DFT results

crystal  case  method  remark  (0/-1) charge transition level above the VBM of SnO [eV]
an O vacancy with added H near the interface of amorphous Al2O3 on SnO(001)  1.1 Å into the amorphous Al2O3 from interface 1  HISS  one site in one model; one charge is only metastable; the same calculation in HSE06 missed its lab check  0.49